## ScVMo2 in P2/m, +1.5% biaxial strain in the (010) plane
DFT-PBEsol results
cell volume per atom: 15.9 A^3/atom

## InAlN2 in Cm, ε_[100] = +1.5%, uniaxial
DFT (LDA) results
CBM effective mass: 0.18 m0

## gamma-TiFeH2 in Cmmm, relaxed from Cmmm
DFT (r2SCAN) results
net magnetic moment μ: 0.34 μB per atom

## SnSi3C2Ge2 in Pm
PET-MAD-S 1.6 (machine-learned potential) results
B0: 109 GPa